| crystal | symmetry | system | method | remark | result |
|---|---|---|---|---|---|
| O vacancy near the interface of SiO2 on the polar faces of GaN | - | 6.1 Å into the amorphous SiO2 from interface 1, the Ga face, (0001), of GaN against SiO2, total charge 0, reaction: Si-Si + HF → Si-F + H-Si | r²SCAN | one path at one site in one model; may include a change elsewhere in the stack; not checked against measurements | E_IS − E(site⁰) − E(HF, gas) -0.23 eV; apparent activation energy relative to the separated neutral site and gas-phase HF 0.86 eV; ΔE_FS vs. neutral site + HF(g) -3.14 eV |
| hydroxylated monoclinic HfO2(-111), with 2.3 terminal OH, 2.3 bridging OH and 2.3 H2O per nm² | - | reaction O-H* + WF6 → O-WF5* + HF (first ligand exchange), simulation cell of area 1.31 nm² | r2SCAN+rVV10 | - | TS bond length of the new H-F bond 1.62 Å; TS bond length of the new W-O bond 1.84 Å; TS bond length of the scissile O-H bond 0.99 Å; TS bond length of the scissile W-F bond 2.83 Å |
| loss of one H atom from adsorbed CHCF to the Ir(100) surface, leaving CCF* and H* | - | - | rev-vdW-DF2 | this method missed its lab check | activation barrier relative to the adsorbed reactant 1.16 eV; transition-state energy referenced to the vapor-phase reactant -3.28 eV |
| diamond cubic Si | Fd-3m, cubic | complex of a substitutional Au atom and a Mn interstitial, charge 0, spin 2, about Cs symmetry, nucleus: Si with 4 Si at 2.33 to 2.36 Å, 4.83 Å from the atom with the most spin, mean of 2 alike | PBEsol on HSE06 geometries | sensitive to the k-mesh | N↑ − N↓ in the atom's Voronoi cell 0.034 electrons |